| compound | space group | case | theory | result |
|---|---|---|---|---|
| orthorhombic K2 Pt1 Se2 | Immm | +2.25% shear deformation between [100] and [010] | PET-MAD-S 1.6+D3(BJ) (machine-learned potential) | energy relative to the unstrained cell 0.987 meV/atom; shear stress 0.558 GPa |
| CdScAsSe | R3m | - | DFT-r2SCAN | highest zone-centre vibration of the computed cell 265.3 cm⁻¹ |
| rhombohedral Al4 As1 P1 Sb2 | R3m | +1.2% shear deformation between [1$\bar{1}$00] and [11$\bar{2}$0] | DFT-r2SCAN | lowest optical phonon at the zone centre (negative if imaginary) 47.13 cm⁻¹ |
| Hf3NbCN3 | Pmmm | - | DFT-r2SCAN | density 12.21 g/cm³; mean distance to the nearest neighbour 2.252 Å; lattice constant a 3.200 Å; lattice constant b 4.527 Å; lattice constant c 6.409 Å; mean distance from the Nb site to its 6 nearest neighbours 2.277 Å |
| rhombohedral Au1 K4 P2 Rb1 | R$\bar{3}$m | - | DFT-r2SCAN | static dielectric constant 12.9 |
| Ta5NbSi4 | P4/m | - | r²SCAN+D3(BJ) | formation energy -0.65 eV/atom |
| Zn4SSeTe2 | Cm | +1.5% uniaxial strain along [010] | N12 | calculated smallest direct gap 0.568 eV |
| trigonal As2 Ga6 P1 Sb3 | P3m1 | fixed In$_{6}$PAs$_{2}$Sb$_{3}$ cell | v2-sregTM | calculated band gap 0.00 eV |